Calculated properties

We ran GGA-PBEsol on the O vacancy in W(110)/m-HfO<sub>2</sub>(010)/W(110) with Δn_O = +5.6 nm⁻² (d = 1.9 Å from the electrode's outermost plane, interface 2, 2 Hf + 1 W coordination, 9.4×10¹³ cm^-2) (remark: one site in one model; only its sign was checked against measurements) and found that its shift of the metal/oxide barrier for electrons (positive toward higher effective work function) is -0.08 eV.
We ran r²SCAN on O substituting for N in a stack of orthorhombic Hf<sub>0.5</sub>Zr<sub>0.5</sub>O<sub>2</sub> sandwiched between TiN(111) electrodes (6-fold Ti-coordinated site in the electrode, 1.2 Å from interface 1, 6.3×10¹³ cm⁻²) (remark: one site in one model; the oxide holds a little charge at the Fermi level; only its sign was checked against measurements) and found that its shift of the metal/oxide barrier for electrons (positive toward higher effective work function) is 0.01 eV.
We ran HSE on an O vacancy in an Mo(110)/monoclinic HfO<sub>2</sub>(010)/Mo(110) stack (d = 1.6 Å from the electrode's outermost plane, interface 1, 2 Hf + 2 Mo coordination, 9.4×10¹³ cm^-2) (remark: one site in one model; only its sign was checked against measurements) and found that its shift of the metal/oxide barrier for electrons (positive toward higher effective work function) is 0.04 eV.
We ran r²SCAN on a W vacancy in a stack of amorphous Al2O3 between W(110) electrodes with 6.2 more O per nm² (interface 1, electrode-side interfacial plane, coordination 2 O + 6 W, 8.8×10^13 cm^-2) (remark: one site in one model; includes a wider rearrangement of the stack; only its sign was checked against measurements) and found that its shift of the metal/oxide barrier for electrons (positive toward higher effective work function) is 0.36 eV.
When single missing O atom in a stack of amorphous HfO<sub>2</sub> between two TiN(001) electrodes with 5.2 further O atoms per nm² (d = 2.1 Å from the electrode's outermost plane, interface 1, 1 Hf + 1 Ti coordination, 8.6×10¹³ cm^-2) is calculated with GGA-PBEsol (remark: one site in one model; only its sign was checked against measurements), the shift of the metal/oxide barrier for electrons (positive toward higher effective work function) is -0.20 eV.
When Cl_O in the TaN(001)/a-SiO<sub>2</sub>/TaN(001) stack with 4.0 excess O per nm² (d = 2.5 Å from the electrode's outermost plane, interface 1, 1 Si + 1 Ta coordination, 8.0×10¹³ cm^-2) is calculated with GGA-PBEsol (remark: one site in one model; only its sign was checked against measurements), the shift of the metal/oxide barrier for electrons (positive toward higher effective work function) is -0.38 eV.
We ran GGA-PBEsol on interstitial O in a stack of orthorhombic Hf0.5Zr0.5O2 between W(001) electrodes with 6.0 more O per nm² (in the electrode's outer plane at interface 2, 7.5×10¹³ per cm²) (remark: one site in one model; includes a wider rearrangement of the stack; only its sign was checked against measurements) and found that its shift of the metal/oxide barrier for electrons (positive toward higher effective work function) is -0.04 eV.
We ran GGA-PBEsol on H_i in an a-HfO<sub>2</sub> stack with TaN(001) electrodes on both sides (2.1 angstrom from the electrode's outer atomic plane at interface no. 1, 8.0×10¹³ per square centimetre) (remark: one site in one model; another form of the defect shifts it differently; only its sign was checked against measurements) and found that its shift of the metal/oxide barrier for electrons (positive toward higher effective work function) is 0.11 eV.
When O_C in the Ti<sub>3</sub>AlC(001)/a-HfO<sub>2</sub>/Ti<sub>3</sub>AlC(001) stack (6-fold Ti-coordinated site in the electrode, 2.0 Å from interface 1, 7.2×10¹³ cm⁻²) is calculated with GGA-PBEsol (remark: one site in one model; the oxide holds a little charge at the Fermi level; only its sign was checked against measurements), the shift of the metal/oxide barrier for electrons (positive toward higher effective work function) is -0.01 eV.
When O_N in the TiN(001)/a-Ta<sub>2</sub>O<sub>5</sub>/TiN(001) stack (interface 1, electrode-side interfacial plane, coordination 1 Ta + 5 Ti, 8.6×10^13 cm^-2) is calculated with LAK (remark: one site in one model; the oxide holds a little charge at the Fermi level; only its sign was checked against measurements), the shift of the metal/oxide barrier for electrons (positive toward higher effective work function) is -0.17 eV.
We ran HSE on oxygen vacancy in Pt(111)/amorphous HfO<sub>2</sub>/Pt(111) capacitor stack (within the amorphous HfO<sub>2</sub> layer, d = 3.7 Å from the electrode's outermost plane, interface 2, 4 Hf neighbours, 9.9×10¹³ cm^-2) (remark: one site in one model; includes another atom's leaving its site; includes a wider rearrangement of the stack; another form of the defect shifts it differently; run without spin; only its sign was checked against measurements) and found that its shift of the metal/oxide barrier for electrons (positive toward higher effective work function) is -1.03 eV.
We ran LAK on O_i in an a-ZrO<sub>2</sub> stack with TiN(001) electrodes on both sides (located in the electrode at a distance of 3.2 Å from interface #1, areal concentration 8.6×10¹³ cm⁻²) (remark: one site in one model; the oxide holds a little charge at the Fermi level; only its sign was checked against measurements) and found that its shift of the metal/oxide barrier for electrons (positive toward higher effective work function) is -0.03 eV.